Computed values

PBEsol gives the band of the bend of OH bonded to Ga and In (the 2nd highest in wavenumber of 4 such; one mode per cell) at the reacting site before the step O-H* + O-WF5* → (O)2WF4* + HF (earlier: WF6 binds at O-H and loses F as HF) on a-InGaZnO4 (6.9 OH/nm²) (1.2 nm² cell) (remark: such values missed their lab check in r2SCAN+rVV10; one small patch, and a learned potential made the glass) a vibrational frequency in the harmonic approximation of 1015 1/cm.